First-principles data

compound; symmetry; system; method; density of states within about 0.2 eV of the Fermi level [states/eV per atom]
orthorhombic palladium boride Pd₂B; Pnnm, #58; -; optB88-vdW; 0.279
Mg3Y3PtSi2; P-62m; (10-10) surface, 6.2 Å film; DFT-PBEsol; 0.482